crystal  system  functional  shortest bond from adsorbate O to surface Ru [Å]  longest O-C bond length within the adsorbate [Å]  C-H bond length within the adsorbate [Å]  O-H bond length within the adsorbate [Å]
adsorbed HCOOH on chd-precovered (1.9 nm⁻²) Ru(0001)  1.59 nm² cell, chd: 1,3-cyclohexadiene  rev-vdW-DF2  2.19  1.31  1.10  1.04